DFT results

1. Hf$_2$IrSi$_2$ (C2/m): r2SCAN meta-GGA shortest distance from Hf to its first shell of neighbours 2.681 Å, longest distance from Hf to its first shell of neighbours 3.442 Å